formula & symmetry & theory & conduction-band effective mass [mₑ] \\
\hline
EuRhF$_6$ (europium rhodium fluoride) & #225 & r²SCAN & 28.00 \\